Calculated properties

W5TaTi2 in P4_2/mmc
functional: PET-MAD-S 1.6 (machine-learned potential)
bulk modulus B: 205 GPa

Al3Ga2O8 in C2/m, -1.5% uniaxial strain parallel to [100]
functional: r2SCAN
density of electronic states g(E) within roughly 0.4 eV on either side of the Fermi level: 0.375 states/eV per atom
E_strained − E_unstrained: 1.539 meV/atom
longitudinal stress in uniaxial tension (+) or compression (−): -3.241 GPa

Zr2Rh4NiPd in Cmmm
functional: PBEsol
ΔH_f: -0.7 eV atom⁻¹

CoRh2Ta in Ama2
functional: PBEsol
density of electronic states g(E) within roughly 0.2 eV on either side of the Fermi level: 0.766 states/eV per atom
Hill-averaged shear modulus G_H: 140.3 GPa
VRH-averaged elastic modulus E: 361.6 GPa
isotropic Poisson ratio (VRH): 0.288
polycrystalline P-wave velocity: 5.852 km/s
transverse acoustic velocity v_T in polycrystalline form: 3.192 km/s

C14H4S12 in P-1, +1% uniaxial strain parallel to [010]
functional: M06-HF
computed smallest direct gap: 7.112 eV

NbWS2Se2 in Pm, -0.8% biaxial strain in the (001) plane
functional: r2SCAN+D3(BJ)
cell parameter a: 5.687 Å
unit-cell parameter b: 3.280 Å
unit cell dimension c: 12.67 Å
mass per unit volume: 7.012 g/cc
nearest-neighbor distance averaged over all atoms: 2.467 Å
shortest S nearest-neighbour distance: 2.414 Å

SnCuAg2 in Fm-3m, pressure: 4 GPa
functional: HSE06
density of electronic states g(E) within roughly 0.2 eV on either side of the Fermi level: 0.184 states/eV per atom
⟨v_F⟩: 14.79 10⁵ m/s

Ag2CdSiS2Se2 in C2, +1.6% biaxial strain in the (001) plane
functional: PBEsol
onset of the high-absorption region (α ≥ 10/μm): 2.247 eV
reflectivity R(λ = 589 nm): 27.52 %
index of refraction at 589 nm: 3.156
extinction coefficient κ (λ = 589 nm): 0.381
index of refraction at 193 nm: 2.135
extinction coefficient κ (λ = 193 nm): 1.816

KAgTlAlS4 in I-4
functional: r2SCAN
volume per atom: 26 A^3/atom

IrCoTa2Ge2 in Pmc2_1, -1.2% isotropic strain within the (100) plane
functional: r2SCAN
remark: doubtful: the average over energy may be far from the value at the Fermi level itself, and can even change the other way
density of electronic states g(E) within roughly 0.4 eV on either side of the Fermi level: 0.400 states/eV per atom

Ru8Ta in I4/mmm
functional: PBEsol
volume per atom: 14 A^3/atom

Cu4LaBa3 in P4/mmm, keeping the Ba3LaAu4 lattice
functional: PBEsol
density of electronic states g(E) within roughly 0.2 eV on either side of the Fermi level: 0.948 states/eV per atom